Formula  Case  Theory  Remark  Result
α-cristobalite SiO2(101) with 4.9 Si-H per nm²  etch step (*O)3SiH + HF(g) + HF(g) → (*O)3SiF + HF(g) + H2(g) (HF replacing H, with a second HF as the proton's relay), computational cell spanning 1.63 nm² in the surface plane  HSE06-D3(BJ)//r2SCAN+rVV10  r2SCAN+rVV10 missed its lab check on barriers  activation barrier (from the adsorbed state) 1.57 eV; transition-state energy (relative to the separated reactants) 0.91 eV; reverse barrier (from the adsorbed products) 2.55 eV
Si(100)-(2×1), with one Cl on each dimer atom  etch step (*Si)2(*SiCl)Si• + BCl3(g) → (*Si)2(*SiCl)SiCl + BCl2(g) (the dangling bond taking Cl from BCl3), 1.18 nm² cell  rev-vdW-DF2//r2SCAN+rVV10  r2SCAN+rVV10 missed its lab check on barriers; semilocal DFT tends to lower or remove radicals' barriers  activation barrier (from the adsorbed state) 1.01 eV; transition-state energy (relative to the separated reactants) 0.71 eV; reverse barrier (from the adsorbed products) 0.00 eV; overall barrier (largest rise from any state to a later one, desorption included) 1.23 eV